First-principles data

When HfO2 [P21/c] (baddeleyite structure, axes a < b < c, β = 100°, in biaxial tension in (100), equal strains in the plane, free along its normal) is calculated with DFT-r2SCAN, the lowest phonon frequency at 4.8% biaxial strain (small-supercell wavevectors, translational modes excluded, negative if imaginary) is 2.39 THz.
We ran PBEsol on HSE06 geometries on a native nitrogen interstitial (N_i) in wurtzite gallium(III) nitride (charge state +1, S = 1, approximately Cs symmetry) and found that its net spin magnetization summed over all Ga sites is 0.20 electrons and its net spin magnetization summed over all N sites is 1.80 electrons.
We ran DFT-HSE06 on a substitutional silver atom (AgSi) in diamond cubic silicon (charge -2, spin 1/2, about C1 symmetry, nucleus: Si with 4 Si at 2.36 to 2.37 Å, 7.64 Å from the atom with the most spin) (remark: the isotropic part lacks core polarization) and found that its ²⁹Si a_iso is -30.3 MHz and its axial component b of the ²⁹Si hyperfine tensor (A∥ = a + 2b) is -3.44 MHz.
When interstitial nickel (Ni_i) in AsGeSe [Pnna] is calculated with DFT-HSE06 (remark: a lower state may be missing; a further charge may be stable; a charge may not be stable; this method missed its lab check), the upper limit of the stable charge-state range is 2 e.
When polar orthorhombic Hf0.5Zr0.5O2 (space group 29) with a cation-site Ce fraction of 6.25% (zero stress, one Hf15Zr15Ce2O64 special quasirandom structure (SQS)) is calculated with DFT-HSE06 (remark: not checked against measurements), the mean optical dielectric constant is 4.62.
When the wet-etch step in which aqueous OH⁻ and N(CH3)4⁺ together break the Si-O bond of the SiO2 model Si(OH)2F-OSiH3 (microsolvated by 3 additional H2O, c(preassociated etchant) = 1 mol/L, associative path) is calculated with ωB97M-V/SMD//B3LYP-D4 (remark: this method missed its lab check), the Gibbs free energy barrier at 25 °C (largest rise from the reactants or any preceding minimum) is 53.5 kJ/mol and the lg(k/s⁻¹) per bond from Eyring theory at 25 °C and c(preassociated etchant) = 1 mol/L is 3.4.
We ran HSE06-D3//r2SCAN+rVV10 on HF adsorbed on hydroxylated MgO(111), with 13.1 bridging OH per nm² (coverage 1.09 per nm², reacted: split into F (on Mg) and OH2 (with OH from the surface, unbound), 1 F-H bond opened) (remark: not checked against measurements; other products may be lower) and found that its reaction energy for chemisorption from the gas, with reaction at the surface (negative = exothermic) is -1.48 eV.
We ran rev-vdW-DF2 on scission of chemisorbed SiH2CH3 into adsorbed SiHCH3 and adsorbed H on CsCl-type RuSi(110) with Ru/Si termination (remark: this method missed its lab check) and found that its transition-state energy relative to the adsorbed reactant is 0.56 eV.
When a peroxide defect formed by hole self-trapping (charge state +2) in a-InGaZnO4 (on atoms within a few Å of an O site at the top of the valence band, originally bonded to Zn at 1.95 Å, Ga at 1.95 Å, Zn at 2.00 Å, In at 2.17 Å, Fermi level at the conduction band minimum, against the perfect film) is calculated with DD-PBE0 (remark: a learned potential made the glass; not checked against measurements, and a related check on crystals missed; one site in one model), the charged-state formation energy (q = +2) is 4.53 eV.
When the gas-phase dissociative electron attachment e⁻ + TMDSO → (CH3)2SiHOSi(CH3)2 + H⁻ (parent molecule: 1,1,3,3-tetramethyldisiloxane) is calculated with B2GP-PLYP-D3(BJ)//ωB97X-D3(BJ) (remark: not checked against measurements), the thermochemical threshold at 0 K is 3.42 eV.
We ran rev-vdW-DF2 on the reaction Ru(EtCp)(dmpd)* + O* → Ru(cyclo[C(CH2CH2)CHCHCHCH])(dmpd)* + OH* on Ru(10-11) (dmpd: 2,4-dimethylpentadienyl) (remark: this method puts whole depositions too far uphill) and found that its reaction energy for separately adsorbed reactants and products is -2.93 eV.
We ran LC-ωPBE-D3(BJ)/SMD//B3LYP-D4 on the formation of Si(OH)2(PH2)(SiH3) and H2 from H2O and SiH(OH)(PH2)(SiH3) in aqueous solution (in pure water, 1 M undissociated molecules, continuum solvation only) (remark: checked against only a few measurements) and found that its reaction Gibbs energy ΔrG at 25 °C is -75.1 kJ/mol.
We ran r2SCAN+rVV10 on the band of the bend of OH bonded to Ga and Si (one mode per cell) at the reacting site after the step O-H* + GaMe3 → O-GaMe2* + CH4 on alpha-cristobalite SiO2 (101) surface carrying 4.9 × 10¹⁴ single silanols/cm² (1.6 nm² surface cell) (remark: such values missed their lab check in r2SCAN+rVV10; the product may have lower forms) and found that its band position (harmonic approximation) is 1089 1/cm and its harmonic wavenumber after deuteration (H → D) is 815 1/cm.
We ran RPBE on rescaled PBEsol geometries on the (11-28) surface of Co [P63/mmc] (unreconstructed, vicinal to (0001)) (remark: not checked against measurements) and found that its work function Φ is 4.2 eV. Experimentally, Co (phase not stated) has a work function of 5 eV (clean surface in vacuum).
We ran transition-state theory on optB88-vdW//r2SCAN+rVV10 on the reaction Mo(PhEt)2 → C16H19Mo* + H* (by C-H scission; Mo(PhEt)2 = bis(ethylbenzene)molybdenum) at a full inhibitor layer of acetylacetone (enol) (bound by Hacac → C5H7O2* + ½ H2; 3.3 per nm²), less one molecule per cell, on clean Mo(110) (1.54 nm² slab cell, gas phase at 10 Pa) (remark: not checked against measurements; assumes that the H is carried off; with estimated vibrations) and found that its base-10 logarithm of the per-site net rate in s⁻¹ at 150 °C, assuming no competing reactions is 1.5, its base-10 logarithm of the per-site net rate in s⁻¹ at 250 °C, assuming no competing reactions is 0.8 and its base-10 logarithm of the per-site net rate in s⁻¹ at 350 °C, assuming no competing reactions is 0.3.
We ran transition-state theory on HSE06-D3(BJ)//r2SCAN+rVV10 on the reaction SiCl2(g) + Cl* → SiCl3* (insertion in a surface bond) at a surface Si atom on Cl-covered Si(001)-2×1, with one Ge atom just under the site (2.36 nm² cell) (remark: not checked against measurements) and found that its log₁₀ of the rate of crossing the barrier from the gas, per free site, in s⁻¹, at p = 1 Torr and T = 400 °C is 0.9, its log₁₀ of the rate of crossing the barrier from the gas, per free site, in s⁻¹, at p = 1 Torr and T = 600 °C is 1.0, its log₁₀ of the rate of crossing the barrier from the gas, per free site, in s⁻¹, at p = 1 Torr and T = 800 °C is 1.1, its log₁₀ of the rate of crossing the barrier from the gas, per free site, in s⁻¹, at p = 1 Torr and T = 1000 °C is 1.2, its lg(k/s⁻¹), adsorbed state → TS, at 400 °C is 9.1 and its lg(k/s⁻¹), adsorbed state → TS, at 600 °C is 9.6.
When gaseous BH(OtBu) (name: (tert-butoxo)hydridoboron) is calculated with B2GP-PLYP-D3(BJ)//ωB97X-D3(BJ) (remark: not checked against measurements), the vertical ionization energy is 7.40 eV, the adiabatic IP is 5.68 eV, the EA (adiabatic) is -0.11 eV and the anion VDE is 0.23 eV.
When a Ga atom (bonded to 4 O; 3.72 Å from the defect) at an O vacancy holding one H (charge +1; as H on metal; the missing O was bonded to 2 Ga and 1 Zn; nearest metals Ga at 1.8 Å, Zn at 2.2 Å, Ga at 2.8 Å, Ga at 3.1 Å and Ga at 3.3 Å) in a-Ga-Zn-O (cation ratio Ga:Zn = 2:1) is calculated with DFT-r2SCAN (remark: not checked against measurements; a learned potential made the glass; without the cell's charged background, about 0.2 eV higher per unit of positive charge; with the core hole its sign may differ), the initial-state Ga 1s core-level binding energy shift relative to the Ga average in the defect-free film is -0.04 eV and the initial-state Ga 1s core-level binding energy shift relative to the same atom in the defect-free structure is -0.26 eV.
We ran PBEsol (partly with r2SCAN force constants) + T-matrix and Boltzmann transport on bismuth substituting for gallium (BiGa) in zinc-blende gallium(III) arsenide (charge state q = 0) (remark: the same calculation in r2SCAN missed its lab check; from a small supercell, whose images affect the defect strongly) and found that its lattice thermal conductivity at 300 K for a defect concentration of 1 × 10¹⁷ cm⁻³ is 35.8 W/(m K), its κL at 300 K with 1 × 10¹⁸ defects/cm³ is 34.4 W/(m K), its phonon contribution to the thermal conductivity at 300 K with 1 × 10¹⁹ defects per cm³ is 28.4 W/(m K), its phononic thermal conductivity at 300 K with 1 × 10²⁰ defects per cubic centimeter is 16.5 W/(m K) and its phonon heat conductivity for 1 × 10²¹ defects per cubic centimeter at 300 K is 6.34 W/(m K).
We ran binary-encounter-Bethe (BEB) theory on Hartree-Fock orbitals with an ωB97M-V threshold on gaseous VO(OiPr)3 (name: triisopropoxooxovanadium) (remark: not checked against measurements; Hartree-Fock's electronic state may differ from DFT's) and found that its electron collisional ionisation rate coefficient in a Maxwellian plasma with kT_e = 2 eV is 3.1e-16 m³/s, its electron collisional ionisation rate coefficient in a Maxwellian plasma with kT_e = 3 eV is 3.4e-15 m³/s, its electron collisional ionisation rate coefficient in a Maxwellian plasma with kT_e = 5 eV is 2.8e-14 m³/s and its electron collisional ionisation rate coefficient in a Maxwellian plasma with kT_e = 10 eV is 1.8e-13 m³/s.
When AlMe3 adsorbed on AlN(10-10), with one OH on each top Al and one H on each top N (adsorbed without dissociation, 1.08/nm²) is calculated with ωB97M-V//r2SCAN+rVV10 (remark: not checked against measurements; the surface is metastable, as it has a lower form), the adsorption energy referenced to half a gas-phase Al2Me6 dimer is -0.92 eV.
When an adatom of Mo on free-standing monolayer 2H-MoSe2 is calculated with DFT-HSE06 (remark: the same atoms are lower as another defect; not checked against measurements), the defect formation energy in the neutral charge state, with the Mo chemical potential set by bcc Mo is 4.74 eV, the neutral defect formation energy (Mo-rich) is 4.74 eV and the neutral defect formation energy (Se-rich) is 7.05 eV.
When an unsupported 0.64-nm-thick nanosheet with (110) faces, made of AlIr [Pm-3m] (3 atomic layers thick, top surface covered by an ordered nitrogen overlayer at 7.9 atoms nm⁻²) is calculated with DFT-r2SCAN (remark: not checked against measurements; the adsorbed layer is unstable against desorbing as molecules), the adsorption energy per N atom relative to ½ N2 (negative = bound, no ZPE) is 0.63 eV.
When Pt in place of one Si atom 0.6 Å below the Si-terminated hexagonal MoSi2(10-11) surface is calculated with rev-vdW-DF2 (remark: this method missed its lab check on pure metals), the Pt-for-Si substitution energy vs. solid platinum and silicon is 0.34 eV and the segregation energy relative to the equivalent site 4.5 Å below the surface (negative if this site is favored) is -0.92 eV.